Simulation summary

At the r²SCAN level, a Ga atom (bonded to 4 O; 2.38 Å from the defect) at an O vacancy holding two H (charge +2; as one H on metal and a hydroxyl; the missing O was bonded to 4 In; nearest metals In at 2.1 Å, In at 2.2 Å, In at 2.5 Å, In at 2.6 Å and Ga at 3.6 Å) in In-Ga-O in the amorphous phase (In:Ga at. ratio 2:1) (remark: such values missed their lab check; a learned potential made the glass) shows a ⁷¹Ga quadrupole coupling C_Q (eQV_zz/h) of 20.7 MHz and an asymmetry parameter of the nuclear quadrupole interaction of 0.72. At the HSE06 on r2SCAN geometries level, a Ga atom (bonded to 5 O; 3.92 Å from the defect) at an O vacancy holding one H (charge -1; as H on metal; the missing O was bonded to 1 In and 2 Ga; nearest metals Ga at 1.4 Å, Ga at 1.6 Å, In at 2.4 Å, Ga at 2.9 Å and Ga at 3.4 Å) in In-Ga-O in the amorphous phase (In:Ga at. ratio 1:5) (remark: such values missed their lab check; a learned potential made the glass; metals trap two of the electrons, and in HSE06 such forms are almost never as stable as charge +1) shows a ⁷¹Ga quadrupole coupling C_Q (eQV_zz/h) of -11.4 MHz. According to LAK on r2SCAN geometries, a Ga atom (bonded to 4 O; 3.66 Å from the defect) at interstitial H (charge -1; as a hydroxyl; nearest metals Zn at 2.4 Å, Ga at 2.4 Å, Zn at 2.4 Å, Zn at 2.6 Å and Ga at 3.2 Å) in Ga-Zn-O in the amorphous phase (Ga:Zn at. ratio 1:1) (remark: such values missed their lab check; a learned potential made the glass; metals trap two of the electrons; includes a lasting rearrangement of the glass) has a ⁷¹Ga quadrupole coupling C_Q (eQV_zz/h) of -5.2 MHz. At the HSE06 on r2SCAN geometries level, a Ga atom (bonded to 4 O and 1 H; to 4 O without the defect; 1.71 Å from the defect) at an O vacancy holding one H (charge +1; as H on metal; the missing O was bonded to 3 Ga; nearest metals Ga at 1.7 Å, Ga at 1.9 Å, Ga at 2.4 Å, Ga at 3.6 Å and Ga at 3.8 Å) in amorphous In-Ga-Zn-O (In:Ga:Zn = 1:4:1) (remark: such values missed their lab check; a learned potential made the glass) shows a ⁷¹Ga quadrupole coupling C_Q (eQV_zz/h) of -31.3 MHz. According to r²SCAN, a Ga atom (bonded to 4 O; 3.98 Å from the defect) at interstitial H (charge +1; as a hydroxyl; nearest metals Zn at 2.4 Å, Zn at 2.6 Å, Zn at 2.8 Å, Ga at 2.9 Å and In at 3.0 Å) in amorphous In-Ga-Zn-O (In:Ga:Zn = 1:1:2) (remark: such values missed their lab check; a learned potential made the glass; includes a lasting rearrangement of the glass) has a ⁷¹Ga quadrupole coupling C_Q (eQV_zz/h) of 11.4 MHz and an asymmetry parameter of the nuclear quadrupole interaction of 0.86. At the LAK on r2SCAN geometries level, a Ga atom (bonded to 4 O at 1.80 to 1.90 Å) in amorphous In-Ga-Zn-O (In:Ga:Zn = 5:1:3) (pristine structure from quench run 6) (remark: such values missed their lab check; a learned potential made the glass) shows a ⁷¹Ga quadrupole coupling C_Q (eQV_zz/h) of -20.1 MHz. At the HSE06 on r2SCAN geometries level, a Ga atom (with a share of the trapped electrons; neighbours O at 1.87, 1.88 and 1.97 Å; nearest metal In at 2.67 Å; 1.79 Å from the defect) at an O vacancy holding one H (charge -1; as H on metal; the missing O was bonded to 1 In and 2 Ga; nearest metals In at 1.8 Å, Ga at 1.8 Å, Ga at 2.4 Å, Zn at 2.8 Å and In at 2.9 Å) in amorphous In-Ga-Zn-O (In:Ga:Zn = 2:3:1) (remark: such values missed their lab check; a learned potential made the glass; metals trap two of the electrons, and in HSE06 such forms are almost never as stable as charge +1) shows a ⁷¹Ga quadrupole coupling C_Q (eQV_zz/h) of 18.6 MHz and an asymmetry parameter of the nuclear quadrupole interaction of 0.37. At the LAK on r2SCAN geometries level, a Ga atom (bonded to 4 O; 2.88 Å from the defect) at interstitial H (charge -1; as a hydroxyl; nearest metals Ga at 2.4 Å, Ga at 2.4 Å, Ga at 2.9 Å, Ga at 3.3 Å and Ga at 3.4 Å) in amorphous Ga2O3 (remark: such values missed their lab check; a learned potential made the glass; metals trap two of the electrons; includes a lasting rearrangement of the glass) shows a ⁷¹Ga quadrupole coupling C_Q (eQV_zz/h) of 13.8 MHz. At the r2SCAN with semicore states level, a Ga atom (bonded to 4 O at 1.81 to 1.94 Å) in amorphous In-Ga-Zn oxide (In:Ga:Zn = 1:3:6) (defect-free, quenched sample 6) (remark: such values missed their lab check; a learned potential made the glass) shows a ⁷¹Ga quadrupole coupling C_Q (eQV_zz/h) of 20.2 MHz. At the LAK on r2SCAN geometries level, a Ga atom (bonded to 4 O at 1.80 to 1.90 Å) in amorphous In-Ga-Zn-O (In:Ga:Zn = 3:2:1) (pristine structure from quench run 7) (remark: such values missed their lab check; a learned potential made the glass) shows a ⁷¹Ga quadrupole coupling C_Q (eQV_zz/h) of 18.7 MHz. According to r²SCAN, a Ga atom (bonded to 4 O; 3.56 Å from the defect) at an O vacancy holding two H (charge 0; as two H on metals; the missing O was bonded to 2 In and 2 Ga; nearest metals Ga at 1.8 Å, In at 2.3 Å, Ga at 2.5 Å, In at 2.6 Å and Ga at 3.5 Å) in In-Ga-O in the amorphous phase (In:Ga at. ratio 3:1) (remark: such values missed their lab check; a learned potential made the glass) has a ⁷¹Ga quadrupole coupling C_Q (eQV_zz/h) of 22.9 MHz and an asymmetry parameter of the nuclear quadrupole interaction of 0.37. According to r2SCAN with semicore states, a Ga atom (bonded to 5 O at 1.88 to 2.01 Å) in amorphous In-Ga-Zn-O (In:Ga:Zn = 1:2:1) (pristine structure from quench run 8) (remark: such values missed their lab check; a learned potential made the glass; the sign means little, as η is near 1) has a ⁷¹Ga quadrupole coupling C_Q (eQV_zz/h) of 11.3 MHz. According to r2SCAN with semicore states, a Ga atom (bonded to 5 O at 1.88 to 1.99 Å) in amorphous In-Ga-Zn-O (In:Ga:Zn = 4:1:1) (pristine structure from quench run 5) (remark: such values missed their lab check; a learned potential made the glass) has a ⁷¹Ga quadrupole coupling C_Q (eQV_zz/h) of 23.0 MHz. According to r2SCAN with semicore states, a Ga atom (bonded to 4 O at 1.86 to 1.92 Å) in amorphous In-Ga oxide (In:Ga = 1:2) (defect-free, quenched sample 3) (remark: such values missed their lab check; a learned potential made the glass) has a ⁷¹Ga quadrupole coupling C_Q (eQV_zz/h) of -12.3 MHz. At the r2SCAN with semicore states level, a Ga atom (bonded to 4 O at 1.82 to 1.89 Å) (the lower in coupling of 2 such) in amorphous Ga-Zn oxide (Ga:Zn = 1:2) (defect-free, quenched sample 7) (remark: such values missed their lab check; a learned potential made the glass) shows a ⁷¹Ga quadrupole coupling C_Q (eQV_zz/h) of 15.0 MHz. According to LAK on r2SCAN geometries, a Ga atom (bonded to 4 O; 3.55 Å from the defect) at an O vacancy with one H 2.6 Å away (charge -1; as H on metal; the missing O was bonded to 2 In and 2 Zn; the metals nearest to the vacant site are In at 1.6 Å, In at 1.9 Å, Zn at 2.6 Å, Zn at 2.7 Å and Zn at 2.9 Å) in amorphous In-Ga-Zn oxide (In:Ga:Zn = 5:1:6) (remark: such values missed their lab check; a learned potential made the glass; it may ionize in a larger cell; metals trap two of the electrons, and in HSE06 such forms are almost never as stable as charge +1) has a ⁷¹Ga quadrupole coupling C_Q (eQV_zz/h) of -11.7 MHz. At the LAK on r2SCAN geometries level, a Ga atom (neighbours O at 1.85, 1.86 and 1.91 Å; H at 1.54 Å; nearest metal Zn at 3.04 Å; 1.54 Å from the defect) at interstitial H (charge -1; as H on metal; nearest metals Ga at 1.5 Å, Zn at 2.2 Å, Ga at 2.7 Å, Ga at 3.2 Å and Zn at 3.7 Å) in Ga-Zn-O in the amorphous phase (Ga:Zn at. ratio 2:1) (remark: such values missed their lab check; a learned potential made the glass; usually not the lowest form at this charge; the sign means little, as η is near 1) shows a ⁷¹Ga quadrupole coupling C_Q (eQV_zz/h) of 26.6 MHz and an asymmetry parameter of the nuclear quadrupole interaction of 0.97. At the HSE06 on r2SCAN geometries level, a Ga atom (bonded to 5 O; 3.56 Å from the defect) at an O vacancy (charge +2; the missing O was bonded to 3 In and 1 Zn; nearest metals Zn at 2.0 Å, In at 2.2 Å, In at 2.6 Å, Zn at 2.8 Å and In at 3.2 Å) in amorphous In-Ga-Zn-O (In:Ga:Zn = 2:1:2) (remark: such values missed their lab check; a learned potential made the glass) shows a ⁷¹Ga quadrupole coupling C_Q (eQV_zz/h) of -16.0 MHz. According to LAK on r2SCAN geometries, a Ga atom (bonded to 5 O at 1.81 to 2.09 Å) in amorphous In-Ga oxide (In:Ga = 1:1) (defect-free, quenched sample 8) (remark: such values missed their lab check; a learned potential made the glass) has a ⁷¹Ga quadrupole coupling C_Q (eQV_zz/h) of -15.5 MHz. According to r²SCAN, a Ga atom (bonded to 5 O; to 4 O without the defect; 2.79 Å from the defect) at an O vacancy (charge +2; the missing O was bonded to 3 Ga; nearest metals Ga at 1.5 Å, Ga at 2.0 Å, Ga at 2.8 Å, Ga at 3.0 Å and Ga at 3.4 Å) in Ga-Zn-O in the amorphous phase (Ga:Zn at. ratio 5:1) (remark: such values missed their lab check; a learned potential made the glass) has a ⁷¹Ga quadrupole coupling C_Q (eQV_zz/h) of -14.1 MHz and an asymmetry parameter of the nuclear quadrupole interaction of 0.58.